Simulation summary

We ran DD-PBE0 on HSE06 geometries on the Zr-Si pair (Zr$_{Hf}$–Si$_{Hf}$) in orthorhombic HfO$_{2}$ (Pca2$_{1}$) (charge +1, spin 1/2, about C1 symmetry, nucleus: Hf with 7 O at 2.05 to 2.32 Å, 3.54 Å from the atom with the most spin) (remark: the electron may be partly the host's own; the isotropic part lacks core polarization) and found that its isotropic ¹⁷⁷Hf hyperfine coupling a is -5.13 MHz and its axial ¹⁷⁷Hf hyperfine coupling b (A∥ = a + 2b) is 0.17 MHz.